[r2SCAN+rVV10//rev-vdW-DF2] CH3C(CH3)NH adsorbed on N-terminated ε-TaN(10-11) (remark: the same calculation in rev-vdW-DF2 missed its lab check on binding energies): ΔG of adsorption at 200 °C and a pressure of 10 Pa, harmonic adsorbate model = -1.90 eV, ΔG of adsorption at 300 °C and a pressure of 10 Pa, harmonic adsorbate model = -1.61 eV, ΔG of adsorption at 400 °C and a pressure of 10 Pa, harmonic adsorbate model = -1.32 eV
[r2SCAN+rVV10//rev-vdW-DF2] Al(CH2CHCH2)(C2H5)2 on Al/Ir-terminated IrAl(110) (remark: the same calculation in rev-vdW-DF2 missed its lab check on binding energies): ΔG of adsorption at 200 °C and a pressure of 10 Pa, harmonic adsorbate model = -1.78 eV, ΔG of adsorption at 300 °C and a pressure of 10 Pa, harmonic adsorbate model = -1.45 eV, ΔG of adsorption at 400 °C and a pressure of 10 Pa, harmonic adsorbate model = -1.13 eV
[r2SCAN+rVV10//rev-vdW-DF2] CH3Cl adsorbed on Ru(0001) (remark: the same calculation in rev-vdW-DF2 missed its lab check on binding energies): ΔG of adsorption at 200 °C and a pressure of 10 Pa, harmonic adsorbate model = 0.30 eV, ΔG of adsorption at 300 °C and a pressure of 10 Pa, harmonic adsorbate model = 0.51 eV, ΔG of adsorption at 400 °C and a pressure of 10 Pa, harmonic adsorbate model = 0.72 eV
[optB88-vdW//rev-vdW-DF2] atomic F adsorbed on Ni-terminated δ-Ni2Si(100) (axes b < a < c) (remark: the same calculation in rev-vdW-DF2 missed its lab check on binding energies): ΔG of adsorption at 200 °C and a pressure of 10 Pa, harmonic adsorbate model = -3.72 eV, ΔG of adsorption at 300 °C and a pressure of 10 Pa, harmonic adsorbate model = -3.51 eV, ΔG of adsorption at 400 °C and a pressure of 10 Pa, harmonic adsorbate model = -3.31 eV
[rev-vdW-DF2] Ir(CH2CHCH2)3 adsorbed on Ir(111) (remark: this method missed its lab check on binding energies): ΔG of adsorption at 200 °C and a pressure of 10 Pa, harmonic adsorbate model = -0.02 eV, ΔG of adsorption at 300 °C and a pressure of 10 Pa, harmonic adsorbate model = 0.26 eV, ΔG of adsorption at 400 °C and a pressure of 10 Pa, harmonic adsorbate model = 0.54 eV
[r2SCAN+rVV10//rev-vdW-DF2] SiCl3CH3 bound to the silicon-terminated (10-11) face of hexagonal-phase MoSi2 (remark: the same calculation in rev-vdW-DF2 missed its lab check on binding energies): ΔG of adsorption at 200 °C and a pressure of 10 Pa, harmonic adsorbate model = 0.73 eV, ΔG of adsorption at 300 °C and a pressure of 10 Pa, harmonic adsorbate model = 0.97 eV, ΔG of adsorption at 400 °C and a pressure of 10 Pa, harmonic adsorbate model = 1.21 eV
[RPBE//rev-vdW-DF2] RuO3 adsorbed on Al-terminated RuAl(100) (remark: the same calculation in rev-vdW-DF2 missed its lab check on binding energies): ΔG of adsorption at 200 °C and a pressure of 10 Pa, harmonic adsorbate model = -3.85 eV, ΔG of adsorption at 300 °C and a pressure of 10 Pa, harmonic adsorbate model = -3.56 eV, ΔG of adsorption at 400 °C and a pressure of 10 Pa, harmonic adsorbate model = -3.27 eV
[r2SCAN+rVV10//rev-vdW-DF2] SiCl3CH3 adspecies on the Si termination of Mo3Si(110) (remark: the same calculation in rev-vdW-DF2 missed its lab check on binding energies): ΔG of adsorption at 200 °C and a pressure of 10 Pa, harmonic adsorbate model = 0.70 eV, ΔG of adsorption at 300 °C and a pressure of 10 Pa, harmonic adsorbate model = 0.94 eV, ΔG of adsorption at 400 °C and a pressure of 10 Pa, harmonic adsorbate model = 1.17 eV